DFT results

[r2SCAN+SOC] Zr4PdHg (space group #123): density of states within about 0.2 eV of the Fermi level = 0.723 states/eV per atom
[SCAN+rVV10] ScGeTe3 (space group #162): mean electron mass = 0.49 m_e
[DFT (PBEsol)] Sc2Se3 (space group #12): hole mass (harmonic mean over directions) = 0.611 m_e, shear modulus (Hill average) = 27.48 GPa, Young's modulus (Hill average) = 70.99 GPa, Poisson's ratio (Hill average) = 0.292, longitudinal speed of sound in a polycrystal = 4.488 km/s
[r2SCAN meta-GGA] Zr4GeSn3 (space group P-43m) (remark: without LO-TO splitting): top optical phonon = 214 cm-1